| Formula | Theory | Distance to the nearest Cu atom (at its lowest site) [Å] | Height above the clean surface's outermost atom (at its lowest site) [Å] | Bader charge (at its lowest site) [e] | Magnitude of its Hirshfeld spin moment (at its lowest site) [μB] |
|---|---|---|---|---|---|
| Zn monomer on Cu(100) | r2SCAN+rVV10 | 2.45 | 1.69 | 0.13 | 0.00 |